At the GW (G0W0 from r2SCAN) level, orthorhombic RbScGaF7 in Immm, no. 71 shows a 50th-percentile optical transition energy of 18.10 eV.